First-principles data

Sc4SbTe3(101) surface (I4/mmm), terminated by ScTe over ScTe and ScSb
functional: r²SCAN+rVV10
E_vac − E_F: 3.22 eV